First-principles data

rev-vdW-DF2//r²SCAN+rVV10 run on (001)-(2×1) surface of Si, clean away from the reaction site, reaction SiH2* → Si* + H2(g) (elimination from an adsorbed fragment; the group's H leaves with one of its own H atoms) bridging neighbouring atoms of two dimers in one row (Si and Si), 2.36 nm² cell (remark: not checked against measurements; the reference surface relaxed to a lower form) finished: activation barrier = 1.84 eV, backward barrier from the adsorbed products = 0.78 eV
rev-vdW-DF2//r²SCAN+rVV10 run on α-quartz SiO2(0001) surface with 9.7 geminal OH groups per nm², etch step (*O)2SiF(OH) + HCl(g) → (*O)2SiClF + H2O(g) (HCl replacing OH), 1.44 nm² cell (remark: r2SCAN+rVV10 missed its lab check on barriers) finished: E_a (from the adsorbed state) = 1.12 eV, ΔE_TS vs. isolated reactants = 0.83 eV, backward barrier from the surface-bound products = 0.66 eV, overall barrier height (greatest energy of any state above any preceding one, desorption steps included) = 1.16 eV
rev-vdW-DF2//r²SCAN+rVV10 run on (001)-(2×1) surface of Si, clean away from the reaction site, reaction SiH2Cl* → SiHCl* + H* (decomposition of an adsorbed fragment; the group's H moves to a surface Si atom that is three or more bonds from its site, and its Si atom bonds to a surface Si atom that is two bonds from its site) at the two atoms of one dimer (Si-SiH2Cl and Ge-Cl), 2.36 nm² cell (remark: r2SCAN+rVV10 missed its lab check on barriers; a bare dimer is flat rather than buckled in some state; a spin crossing wasn't calculated; its electronic state is in doubt) finished: activation barrier = 1.00 eV, reverse activation barrier E_a(rev) = 1.31 eV
optB88-vdW//r²SCAN+rVV10 run on pristine NiAl(110), reaction MoO2Cl2 → MoOCl2* + O*, 0.92 nm² cell (remark: r2SCAN+rVV10 missed its lab check on barriers; a structure isn't fully relaxed; other bonds change too) finished: activation barrier relative to the adsorbed state = 0.71 eV
HSE06-D3(BJ)//r²SCAN+rVV10 run on hydrogen-terminated germanium (110) with one Ge-H bond per top-layer atom, etch step (*Ge)(*GeH)2GeH + H2O(g) + H2O(g) → (*GeH)2GeH(OH) + *GeH + H2O(g) (H2O breaking the Ge-Ge back bond, with a second H2O as the proton's relay), 1.36 nm² cell (remark: r2SCAN+rVV10 missed its lab check on barriers) finished: E_a (from the adsorbed state) = 1.93 eV, ΔE_TS vs. isolated reactants = 1.44 eV, backward barrier from the surface-bound products = 0.80 eV
RPBE//r²SCAN+rVV10 run on clean W(110), reaction Ru(C6H6)(chd) → C12H13Ru* + H* (by C-H scission; Ru(C6H6)(chd) = (benzene)(1,3-cyclohexadiene)ruthenium), 1.13 nm² cell (remark: r2SCAN+rVV10 missed its lab check on barriers; crowded by its periodic images; the adsorbed molecule has a nearly broken bond) finished: activation barrier relative to the adsorbed state = 1.02 eV
RPBE//r²SCAN+rVV10 run on TiN(111), with a full layer of O in the places of the next N, and H on one O in three, reaction O-H* + MoOF4 → O-MoF4(OH)*, 0.93 nm² cell (remark: r2SCAN+rVV10 missed its lab check on barriers; crowded by its periodic images; the adsorbed molecule is an ion) finished: activation barrier relative to the adsorbed state = 0.67 eV
r²SCAN+rVV10 run on bare GaN(10-10), reaction Zn (adatom) + Ga (top layer) → Zn (top layer) + Ga (adatom) (an adatom's exchange into the top layer), 1.32 nm² cell (remark: not checked against measurements) finished: activation barrier = 1.19 eV, reverse activation barrier E_a(rev) = 1.30 eV
optB88-vdW//r²SCAN+rVV10 run on pristine C54-TiSi2(001), reaction MoCl5 → MoCl3* + Cl* + Cl* (in which further bonds part too), 1.57 nm² cell (remark: r2SCAN+rVV10 missed its lab check on barriers; other bonds change too; the slab has a lower form) finished: activation barrier relative to the adsorbed state = 0.20 eV, saddle-point energy relative to the isolated reactants = -6.80 eV
HSE06-D3(BJ)//r²SCAN+rVV10 run on amorphous HfO2 film surface with an areal OH density of 6.7/nm², reaction C6H12BO3* + H* → C6H13BO3 at a full inhibitor layer of pinacolborane (bound by HBpin + H* → BC6H12O2* + H2; 3.3 per nm²), 1.19 nm² cell (remark: r2SCAN+rVV10 missed its lab check on layers' densities and losses; one patch of a glass that a learned potential made) finished: activation energy = 1.19 eV, reaction energy to the adsorbed products = 0.81 eV, ΔE_rxn to the separated products = 2.16 eV, ΔE_des (gaseous product) = 1.35 eV
HSE06-D3(BJ)//r²SCAN+rVV10 run on clean Ge(001) 2×1, reaction In (second layer) + Ge (top layer) → In (top layer) + Ge (second layer) (direct exchange between the top two layers; the two bonded atoms swap places directly, with no adatom or vacancy to help), 2.56 nm² cell (remark: not checked against measurements; its electronic state is in doubt) finished: activation barrier from an intermediate = 0.94 eV, reverse activation barrier E_a(rev) = 1.42 eV, overall reaction barrier, maximum energy rise from any state to a subsequent state = 0.97 eV
HSE06-D3(BJ)//r²SCAN+rVV10 run on HfF4(100) with one added HfF4 unit, ligand transfer F* + Al(CH3)3 → CH3* + AlF(CH3)2, which hands CH3 to the added Hf atom (originally bonded to 6 F), 1.52 nm² cell (remark: r2SCAN+rVV10 missed its lab check on barriers; a lower path may exist) finished: E_a from the adsorbed state = 0.59 eV, ΔE_TS (relative to the separated reactants) = -0.85 eV, backward barrier from the adsorbed product state = 0.99 eV, overall barrier height with desorption, max(E_j − E_i) for state j after state i = 2.01 eV